Simulation summary

With DFT-r2SCAN, we obtain for CoCuGa$_2$ (No. 123) a mass density of 8.75 g cm⁻³, an E$_{coh}$ per atom of 3.66 eV per atom and a N(E$_F$) of 0.234 per eV per atom.
With DFT-r2SCAN, we obtain for MoO$_3$ (molybdic oxide) (No. 161) a mass density of 4.44 g cm⁻³, an energy relative to competing phases of 14 meV/atom and an E$_{coh}$ per atom of 5.59 eV per atom. In the lab, MoO3 (Pnma) shows a density of 4.696 g/cm³ (299 K). In the lab, MoO3 (rhombic, Pnma) shows a cohesive energy of 5.5367 eV per atom (0 K).